At the r2SCAN-D4/SMD//B3LYP-D4 level, Si nitride Si-N scission by H₃PO₄ (Si(NH₂)₃-NHSiF₃ cluster, aqueous phase) (3 additional explicit water molecules, 1 M etchant, associative mechanism) (remark: this method missed its lab check; probably overstates the barrier, as another protonated group would leave first; ωB97M-V's Si-N barriers are far below those from measured etch rates) shows a ΔG‡ at 25 °C (maximum rise in G from the reactants or any prior on- or off-path minimum) of 114.5 kJ/mol and a base-10 logarithm of the per-bond Eyring rate in s⁻¹ at 25 °C and an etchant concentration of 1 mol L⁻¹ of -7.3.
According to DFT-HSE06, interstitial-type H defect near the boundary of non-crystalline HfO₂ on non-crystalline InGaZn₄O₇ (5.8 Å from interface 1 in a-InGaZn₄O₇, bonded to 1 O for q = +1 and to 1 In for q = -1, E_F at the VBM of a-InGaZn₄O₇, relative to H₂ molecules) (remark: one site in one model; not checked against measurements) has a ΔH_f (q = +1) of -2.58 eV and a ΔH_f (q = -1) of 3.78 eV.
According to ωB97M-V//ωB97X-D3(BJ), OH⁻ formation from gaseous RuF₂(OH) by electron-induced ion-pair dissociation, leaving RuF₂⁺ (remark: not checked against measurements) has a thermodynamic energy threshold E_thr at 0 K of 11.00 eV.
According to rev-vdW-DF2, adsorbed CH on the (110) surface of tungsten (simulation cell of 1.14 nm² in the surface plane) has an E_f per adsorbate at 14.1 nm⁻² (average, referenced to CH₄(g) and H₂(g)) of 0.93 eV.
According to ωB97M-V/SMD//B3LYP-D4, Si–O bond cleavage in SiF₃-OSi(OH)₃ (a cluster model of SiO₂) by H₃PO₄ together with H₃O⁺ in aqueous solution (reactants plus 3 explicit H2O, preformed etchant complex conc. 1 M, associative mechanism) (remark: this method missed its lab check) has a ΔE_elec of the reactant complex vs. separated reactants of -45.2 kJ/mol, an E_el(TS1) − E_el(separated reactants) for Si–O bond formation with H transfer of -45.2 kJ/mol, a ΔE_el (separated reactants → INT1 adduct) of -58.4 kJ/mol, an E_el(TS2, Si–O forming) − E_el(separated reactants) of -42.3 kJ/mol, a ΔE_el(separated reactants → adduct IM2) of -51.4 kJ/mol and an electronic energy of INT3 (adduct) relative to the separated reactants of -44.4 kJ/mol.
According to scalar-relativistic r2SCAN, a neutral Na atom interacting with a neutral Hf atom in vacuum (lowest electronic state identified) has an energy difference ΔE between the second-lowest and lowest electronic configurations found at a separation of 2.2 Å of 0.30 eV, an energy difference ΔE between the second-lowest and lowest electronic configurations found at a separation of 2.4 Å of 0.23 eV, an energy difference ΔE between the second-lowest and lowest electronic configurations found at a separation of 2.6 Å of 0.06 eV and an energy difference ΔE between the second-lowest and lowest electronic configurations found at a separation of 2.8 Å of 0.02 eV.
At the PBE0-D3(BJ)/SMD//B3LYP-D4 level, the aqueous cleavage of the Ge-H bond of GeH(GeH3)2-H (a cluster model of germanium) by F⁻ (3 further explicit waters, etchant at 1 mol/L, direct path with no adduct) (remark: this method missed its lab check; the change with temperature is unreliable; ωB97M-V's barriers for Ge and SiGe are far above those from measured etch rates) shows a base-10 logarithm of the per-bond Eyring rate in s⁻¹ at 80 °C and an etchant concentration of 1 mol L⁻¹ of -13.3.
According to rev-vdW-DF2, an ordered monolayer of the thiol C4H10S (R-SH → RS* + H*, R = butyl, H* on a surface anion) on TiO₂(101) (anatase, clean surface) (2.58 × 10¹⁴ molecules/cm², 1 per cell) (remark: this kind of calculation missed its lab check; protons moved, so the layer isn't quite the equation's product) has a monolayer height, measured from the uncoated surface's highest atom to the molecules' highest atom with H omitted of 3.7 Å.
At the rev-vdW-DF2 on r2SCAN+rVV10 geometries level, Fe adatom on a free-standing 1H-WS₂ monolayer with a V_S2 column vacancy (top and bottom S of the same column missing) (remark: not checked against measurements) shows an energy barrier for passing through the monolayer from the landing site of 2.76 eV.
According to DFT (LDA), In-alloyed AlN in the layered hexagonal phase (layers held flat, 16.7% In on cation sites, ordered in full columns along c) (Al₄₀In₈N₄₈ supercell, cell shape and volume relaxed to zero stress) (remark: not checked against measurements) has a total energy difference with respect to the wurtzite phase of 299.1 meV per formula unit.
At the DFT-PBEsol level, Ru₅Si₃ (Pbam, No. 55) (at the r2SCAN equilibrium geometry, lattice constants ordered c < a < b) shows a (ρ₀λ)_a, constant mean free path of 19.0 ×10⁻¹⁶ Ω m², a resistivity–mean free path product for transport along b, constant-λ approximation of 22.2 ×10⁻¹⁶ Ω m², a ρ₀λ product along c (constant mean free path approximation) of 9.81 ×10⁻¹⁶ Ω m² and a ρλ product (constant mean free path, from the direction-averaged conductivity) of 15.0 ×10⁻¹⁶ Ω m².
According to RPBE//rev-vdW-DF2, bond scission in CH₂N* yielding HCN* + H* on hexagonal MoSi₂(10-11) terminated by Si atoms (remark: not checked against measurements) has a reaction energy at infinite separation of the adsorbed species of -0.08 eV.